{"formula": "ScInAl2N4", "sg": "Pmm2", "case": "neutral vacancy on the N sublattice (VN) (site 1 of 4), supercell size: 32 atoms, reference: pure elements", "xc": "PBEsol", "formation energy E_f [eV]": 3.1}
{"formula": "Au5Ag4", "sg": "I4/mmm", "case": "neutral interstitial Ag (Ag(i)), 27-atom simulation cell, Au-rich chemical potentials", "xc": "PET-MAD-S 1.6 (machine-learned potential)", "formation energy E_f [eV]": 4.6}
{"formula": "Ti4CrCN4", "sg": "R-3m", "case": "neutral vacancy on the C sublattice (VC), supercell size: 40 atoms, reference: pure elements", "xc": "PBEsol", "formation energy E_f [eV]": 1.1}
{"formula": "Na2PbMnCl6", "sg": "R3", "case": "neutral vacancy on the Na sublattice (VNa) (site 1 of 2), supercell size: 30 atoms, reference: pure elements", "xc": "r2SCAN", "formation energy E_f [eV]": 4.0}
{"formula": "CaLaAuSn", "sg": "F-43m", "case": "neutral Au-on-Ca antisite defect (AuCa), supercell size: 32 atoms, reference: pure elements", "xc": "SevenNet-0 (machine-learned potential)", "formation energy E_f [eV]": 1.1}
{"formula": "V4InAlC2", "sg": "P-6m2", "case": "neutral C vacancy, 32-atom cell, from the pure elements", "xc": "r²SCAN+SOC", "remark": "doubtful: it includes the strain energy of another functional's geometry", "formation energy E_f [eV]": 2.8}
{"formula": "CuZrI6", "sg": "C2", "case": "neutral Zr vacancy, 32-atom cell, from the pure elements", "xc": "r²SCAN+rVV10", "remark": "doubtful: it includes the strain energy of another functional's geometry", "formation energy E_f [eV]": 7.1}
{"formula": "ZrTa2AlC2", "sg": "P6_3/mmc", "case": "neutral vacancy on the Zr sublattice (VZr), supercell size: 48 atoms, reference: pure elements", "xc": "PBEsol", "formation energy E_f [eV]": 6.2}
{"formula": "In3Al3P4As2", "sg": "P3m1", "case": "neutral vacancy on the P sublattice (VP) (site 3 of 4), supercell size: 36 atoms, reference: pure elements", "xc": "HSE06", "remark": "doubtful: it includes the strain energy of another functional's geometry", "formation energy E_f [eV]": 4.1}
{"formula": "BaPdSn3", "sg": "I4mm", "case": "neutral vacancy on the Sn sublattice (VSn) (8-fold site), supercell size: 25 atoms, reference: pure elements", "xc": "PBEsol", "formation energy E_f [eV]": 1.8}
{"formula": "Mg6La2Si3", "sg": "P31m", "case": "neutral vacancy on the Mg sublattice (VMg) (7-fold site), supercell size: 66 atoms, reference: pure elements", "xc": "vdW-DF2", "remark": "doubtful: it includes the strain energy of another functional's geometry", "formation energy E_f [eV]": 1.0}
{"formula": "Ca3La2", "sg": "R-3m", "case": "neutral vacancy on the Ca sublattice (VCa) (next to 9 Ca and 3 La), 35-atom simulation cell, Ca-rich chemical potentials", "xc": "MACE-MPA-0 (machine-learned potential)", "formation energy E_f [eV]": 1.0}